Calculated properties

strontium nickel niobate (No. 165) by HSE → calculated smallest direct gap 4.17 eV
potassium thulium zirconium selenide KTmZrSe4 (No. 2) by HSE (remark: 4f levels left out) → calculated band-gap energy 1.9 eV
Ca5LaGe3 (P3m1), (10-12) surface by GGA-PBEsol → surface energy per unit area 0.7 J m⁻²
lanthanum selenide La7Se10 (No. 2) by r²SCAN → volume 34 Å³/atom
MgIn2 (I41/amd), no spin by r2SCAN+rVV10 → volume 23 Å³/atom
Cu6MnSb6SiF42 (R-3) by r²SCAN → rigidity modulus 13 GPa, Young modulus 29 GPa
Ni(NO3)2 (C2/c) by r2SCAN+U+rVV10 → calculated density 2.60 g cm⁻³, formation energy ΔEcp relative to the most competing phases 65 meV/atom
silver magnesium indium telluride AgMgInTe3 (No. 20) by r2SCAN+rVV10 → ΔHf -0.6 eV/atom